First-principles data

Q: What does PET-OMat-S (machine-learned potential) give for Ti₄WC₄ (space group I4/m)?
A: The lowest zone-centre optic mode frequency (negative when imaginary) is 140.6 cm^-1.

Q: What does r²SCAN+rVV10 give for CoSF (space group P3m1) (on the lattice of IrSF)?
A: The lowest zone-centre optic mode frequency (negative when imaginary) is 204.7 cm^-1.

Q: What does PBEsol+D3 give for Li₂CdGeSe₂Te₂ (space group Fmm2) (+2% biaxial strain in the (010) plane)?
A: The lowest zone-centre optic mode frequency (negative when imaginary) is 32.66 cm^-1.

Task: estimate the DFT-r2SCAN result for MgCd₄S₂Se₃ (space group R3m) (-3% uniaxial strain along [0001]).
Answer: lowest zone-centre optic mode frequency (negative when imaginary) 25.34 cm^-1, average electronic part of the relative permittivity 5.663 and orientationally averaged refractive index in the long-wavelength limit 2.380

Q: What does DFT-PBEsol give for Ti₂VSi₂Ge (space group Cmmm)?
A: The lowest zone-centre optic mode frequency (negative when imaginary) is 58.91 cm^-1.

Task: estimate the DFT-PBEsol result for PbCd₂SeTe₂ (space group Cm) (-1.5% uniaxial strain along [010]).
Answer: lowest zone-centre optic mode frequency (negative when imaginary) 19.53 cm^-1, average electronic part of the relative permittivity 8.690 and orientationally averaged refractive index in the long-wavelength limit 2.948

Task: estimate the PET-MAD-S 1.6 (machine-learned potential) result for K₂Mg₂PSb (space group P4mm).
Answer: lowest zone-centre optic mode frequency (negative when imaginary) 89.36 cm^-1, average lattice thermal conductivity at room temperature 3.162 W/(m K), κL perpendicular to c at room temperature 4.007 W/(m K), lattice contribution to the c-axis thermal conductivity at room temperature 1.471 W/(m K) and direction-averaged lattice contribution to the thermal conductivity at room temperature with every element isotopically pure 3.204 W/(m K)

Task: estimate the DFT-PBEsol result for Ga₂AlAs₃ (space group I4̄m2).
Answer: lowest zone-centre optic mode frequency (negative when imaginary) 71.70 cm^-1, average lattice thermal conductivity at room temperature 30.20 W/(m K), κL perpendicular to c at room temperature 32.54 W/(m K) and direction-averaged lattice contribution to the thermal conductivity at room temperature with every element isotopically pure 30.60 W/(m K)